DFT results

1. InLaMgSr(110) in P4mm, 8.4 Å thick layer: PBEsol calculated VBM–CBM gap 0.00 eV
2. Ba₂O₆ScTi in Fm3̄m: vdW-DF-cx DOS within ~0.4 eV of E_F 0.659 states/eV per atom, largest local magnetic moment (spin contribution) 0.013 μ_B
3. MoSeTe in Pnnm: rVV10 calculated VBM–CBM gap 0.69 eV
4. YNbIr2Sb2 in Pmn21: PET-MAD-S 1.6+D3(BJ) (machine-learned potential) Hill-averaged shear modulus G_H 57.41 GPa, polycrystalline Young's modulus (Hill) 150.1 GPa, Poisson's ratio (Voigt–Reuss–Hill average) 0.307, polycrystalline longitudinal sound velocity 4.432 km/s, polycrystalline shear wave velocity 2.339 km/s, Debye temperature from elastic constants 280.6 K
5. Ge₈Si₅Sn₃ in I4̄, gallium incorporated on the silicon sublattice (site 2 of 3), on 1 of 10 sublattice sites: HSE06 (remark: doubtful: it includes the strain energy of another functional's geometry) energy of substitution 0.26 eV
6. CaN₆Zr₅ in C2/m: r2SCAN ΔE_f -1.89 eV atom⁻¹
7. Cu₂S₃Zr, neutral copper antisite on the sulfur site (next to 3 Cu and 1 Zr) in a sheet, 36 atoms/cell: r2SCAN total magnetization of the cell 1 μ_B, largest local magnetic moment (spin contribution) 0.200 μ_B
8. CN₃Nb₂Ta₂(112̄0) in P3̄m1, 7.7 Å thick layer: HSE06 calculated VBM–CBM gap 0.00 eV
9. SrCuCrAs2 in I-4m2, (100) surface, 6.0 Å film: r2SCAN mean NN distance 2.551 Å, slab thickness between the outermost nuclei 4.189 Å, shortest nearest-neighbor distance 2.310 Å
10. V2MoFe in Fm-3m, Ru substituting for Fe, 1 in 8: r2SCAN+rVV10 energy of substitution -0.96 eV
11. Sr3RuC4 in C2/m, (010) surface, 3.7 Å film: HSE06 ionization energy 2.16 eV
12. In₄Mg₄Sn in I4/mmm, neutral interstitial magnesium, 27-atom cell, chemical potentials of the pure elements: r2SCAN defect formation energy 1.95 eV
13. Al₃CrGe₂Hf₃ in P31m, neutral aluminum vacancy defect, 27 atoms/cell: SCAN+rVV10 DOS within ~0.4 eV of E_F 0.501 states/eV per atom, DOS spin polarization near E_F -22.76 %, total magnetization of the cell 4.477 μ_B, largest local magnetic moment (spin contribution) 2.416 μ_B
14. RhSb₂Sr₆(101̄0) in P6̄2m, 22.5 Å thick layer: HSE06 (remark: doubtful: it includes the strain energy of another functional's geometry) surface energy per unit area 0.37 J m⁻²
15. Ge₄S₄SnTe in R3m: PET-OMAD-S (machine-learned potential) (remark: without LO-TO splitting) highest Γ-point phonon frequency 254 cm^-1
16. TaTi5O12 in C2/m, neutral Ti vacancy (site 1 of 3), 36-atom cell, from the pure elements: MACE-MPA-0 (machine-learned potential) defect formation energy 8.37 eV